Simulation summary

According to optB86b-vdW on r2SCAN geometries, dissolved Nb in hexagonal Os (P63/mmc, no. 194) (remark: the same calculation in r2SCAN missed its lab check on differences between solutes) has a Q_vac (equilibrium, from the most stable site) of 6.22 eV.